GFN1-xTB (tight binding) run on Ga3AlAs4 (P-4m2), +2% biaxial strain in the (001) plane finished: lowest q = 0 optical phonon frequency ν_opt (minus sign if imaginary) = 56.82 1/cm
SevenNet-0 (machine-learned potential) run on orthorhombic Co5Cu3 (No. 42) finished: lowest q = 0 optical phonon frequency ν_opt (minus sign if imaginary) = 102.6 1/cm
MACE-MPA-0 (machine-learned potential) run on CoIrPAs (Pmm2) finished: lowest q = 0 optical phonon frequency ν_opt (minus sign if imaginary) = -120.6 1/cm
DFT (LDA) run on trigonal K2PdC2 (No. 164) finished: lowest q = 0 optical phonon frequency ν_opt (minus sign if imaginary) = 55.87 1/cm
DFT (LDA) run on trigonal Zn2NCl (No. 156) finished: lowest q = 0 optical phonon frequency ν_opt (minus sign if imaginary) = 74.05 1/cm
EAM (force field) run on rhombohedral TaW6Mo (No. 166) finished: lowest q = 0 optical phonon frequency ν_opt (minus sign if imaginary) = 114.5 1/cm
PBE+D3(BJ) run on tetragonal K3Cl2Br (No. 139) finished: lowest q = 0 optical phonon frequency ν_opt (minus sign if imaginary) = 39.63 1/cm
DFT-PBEsol run on trigonal GeSi3 (No. 156) finished: lowest q = 0 optical phonon frequency ν_opt (minus sign if imaginary) = 65.52 1/cm
DFT-PBE run on orthorhombic barium stannate (BaSnO3) (No. 65), in the unit cell of PbSnO3 finished: lowest q = 0 optical phonon frequency ν_opt (minus sign if imaginary) = 123.2 1/cm
DFT-PBE run on rhombohedral potassium arsenite (KAsO2) (No. 166) finished: lowest q = 0 optical phonon frequency ν_opt (minus sign if imaginary) = -218.4 1/cm
DFT-PBE run on alpha-quartz silica (No. 154), -3.6% axial strain in the [0001] direction finished: lowest q = 0 optical phonon frequency ν_opt (minus sign if imaginary) = 116.1 1/cm, one-third of the trace of the high-frequency dielectric tensor = 2.451; vs lab value: unstrained SiO2 (α-quartz, P3121): electronic permittivity = 2.4
PET-OMat-S (machine-learned potential) run on SiGe (R-3m) finished: lowest q = 0 optical phonon frequency ν_opt (minus sign if imaginary) = 82.51 1/cm
PET-MAD-S 1.6 (machine-learned potential) run on TiWAl6 (P4/mmm) finished: lowest q = 0 optical phonon frequency ν_opt (minus sign if imaginary) = 131.8 1/cm
PET-MAD-S 1.6 (machine-learned potential) run on GeSc2Se2Te2 (I-4m2) finished: lowest q = 0 optical phonon frequency ν_opt (minus sign if imaginary) = -97.00 1/cm
SevenNet-l3i5 (machine-learned potential) run on tetragonal Ba2SnRuO6 (No. 123) finished: lowest q = 0 optical phonon frequency ν_opt (minus sign if imaginary) = -132.1 1/cm
DFT-PBE run on tin disulfide (SnS2), two-dimensional structure finished: lowest q = 0 optical phonon frequency ν_opt (minus sign if imaginary) = 187.3 1/cm
DFT (LDA) run on beta-GaSe (P63/mmc) finished: lowest q = 0 optical phonon frequency ν_opt (minus sign if imaginary) = 11.84 1/cm
DFT-PBEsol run on C15 ZrFe2 (Fd-3m) finished: lowest q = 0 optical phonon frequency ν_opt (minus sign if imaginary) = 167.3 1/cm
DFT-r2SCAN run on monoclinic InAlAsBi (No. 6) finished: lowest q = 0 optical phonon frequency ν_opt (minus sign if imaginary) = 32.63 1/cm
PBE+D3(BJ) run on monoclinic SnPtS4 (No. 10), biaxial ε∥ = +1%, (100) plane finished: lowest q = 0 optical phonon frequency ν_opt (minus sign if imaginary) = 100.5 1/cm
PET-OMAD-S (machine-learned potential) run on rhombohedral BaSrPI (No. 160) finished: lowest q = 0 optical phonon frequency ν_opt (minus sign if imaginary) = 55.94 1/cm
PET-OMat-S (machine-learned potential) run on trigonal SnPb3C2Ge2 (No. 156) finished: lowest q = 0 optical phonon frequency ν_opt (minus sign if imaginary) = 32.03 1/cm
DFT-PBEsol run on rutile-type cobalt(II) fluoride (remark: doubtful) finished: lowest q = 0 optical phonon frequency ν_opt (minus sign if imaginary) = 59.49 1/cm
DFT-PBEsol run on cubic Ag2CdPb (No. 225) finished: lowest q = 0 optical phonon frequency ν_opt (minus sign if imaginary) = 69.54 1/cm